Computed values

1. rubidium strontium scandium fluoride RbSrScF₆ (space group Imma): r²SCAN electron DOS effective mass 2.1 m_0, conduction band effective density of states Nc at 300 K 7.5e+19 cm⁻³, ΔE to next CB 0.12 eV, effective mass of a hole (m*h) 6.8 m_0, mdh* 16 m_0, NV (300 K) 1.6e+21 cm⁻³